Computed values

HSE06 run on CrTi2ZrN4 (R3m), (11-20) surface, 7.6 Å film (remark: doubtful: the result may have an error that comes from the set-up or the analysis) finished: largest spin moment on one atom = 2.666 μB
PBEsol run on (11-20) La2RuAlO6 surface (R-3), thickness t = 5.5 Å finished: largest spin moment on one atom = 1.659 μB
PBEsol+SOC run on KCeSiS4 (P21) (remark: doubtful: the moment doesn't fit the electron count, so bands are partly filled on this k-mesh) finished: largest spin moment on one atom = 0.903 μB, largest orbital moment on one atom, in size = 0.833 μB
vdW-DF-cx run on Sr3PbCu2O6 (C2) finished: largest spin moment on one atom = 0.000 μB
r²SCAN run on ZnSi34C35 (R3) finished: largest spin moment on one atom = 0.272 μB
r²SCAN run on Co2As2O7 (P1) (remark: not the ground state) finished: largest spin moment on one atom = 2.703 μB
AM05 run on La3ScO6 (Amm2), neutral La vacancy (V_La) (site 2 of 2), supercell of 30 atoms finished: largest spin moment on one atom = 0.538 μB
r²SCAN run on Mg3MnO4 (I4/mmm), (100) surface, 6.4 Å film (remark: not the ground state) finished: largest spin moment on one atom = 4.316 μB
HSE06 run on fergusonite LuTaO4 (C2/c), substitutional Hf impurity at the Lu site (Hf_Lu), substituted fraction x = 1/4 (remark: doubtful: differences from other cells or methods may come from unequal k-meshes, smearings or other settings) finished: largest spin moment on one atom = 0.421 μB
r²SCAN run on Ba3Ta2O8 (R-3m), substitutional W impurity at the Ta site (W_Ta), substituted fraction x = 1/4 (remark: doubtful) finished: largest spin moment on one atom = 0.414 μB
N12 run on beta-Ni2P2O7 (remark: not the ground state) finished: largest spin moment on one atom = 1.593 μB
r²SCAN run on YAB (YAl3B4O12) (R32), Ge substituting for B (site 1 of 2), 1 in 8 (remark: doubtful: differences from other cells or methods may come from unequal k-meshes, smearings or other settings) finished: largest spin moment on one atom = 0.138 μB
GAM run on K2MnHgCl6 (P-1) (remark: not the ground state) finished: largest spin moment on one atom = 4.534 μB
LDA+U run on Nb2VO6 (C2/m) finished: largest spin moment on one atom = 2.647 μB
r²SCAN run on (001) CsVSe2 surface (C2/c), thickness t = 10.6 Å finished: largest spin moment on one atom = 1.944 μB
HISS run on delafossite CuGaO2 (R-3m), Nb substituting for Ga, 25% Nb (remark: doubtful: differences from other cells or methods may come from unequal k-meshes, smearings or other settings) finished: largest spin moment on one atom = 1.052 μB
r²SCAN run on wolframite-type GaTaO4 (P2/c), Na substituting for Ta, 1 in 8 finished: largest spin moment on one atom = 0.763 μB
HSE06 run on Co3Ni2O8 (C2/m) finished: largest spin moment on one atom = 1.550 μB
PBEsol run on Na2MoCl2F4 (C2/m) finished: largest spin moment on one atom = 1.588 μB
r²SCAN run on NaAgF4 (Fmmm), substitutional Ca impurity at the Na site (Ca_Na), substituted fraction x = 1/4 finished: largest spin moment on one atom = 0.146 μB
HISS run on Sr2FeNbO6 (P21/c), (010) surface, 5.6 Å film (remark: not the ground state) finished: largest spin moment on one atom = 3.973 μB
PBEsol run on Pb3TiO5 (P21), substitutional Al impurity at the Pb site (Al_Pb) (site 2 of 3), substituted fraction x = 1/12 (remark: doubtful: the result may have an error that comes from the set-up or the analysis) finished: largest spin moment on one atom = 0.093 μB
PBEsol run on Y6TaNbO14 (C2/m), neutral O vacancy (site 4 of 5), 44-atom cell finished: largest spin moment on one atom = 0.301 μB
PBEsol run on Sr4RuGaO8 (Cmmm) (remark: not the ground state) finished: largest spin moment on one atom = 1.577 μB